Computed values

- carborundum (SiC) (P63mc), interstitial Si at the C core of the basal 90° Shockley partial, 4H polytype, Burgers vector 1/3⟨1-100⟩, line along ⟨11-20⟩, glide plane (0001), core structure: glide set, with the single-period reconstruction, one defect per 12.3 Å of line: dielectric-dependent r2SCAN hybrid on r2SCAN geometries (remark: the same calculation in r2SCAN missed its lab check in Si; may include the metastable core's own relaxation) binding energy to the dislocation (positive = attractive) for a mid-gap Fermi level, charge state 0 at the core and +2 in the bulk 6.58 eV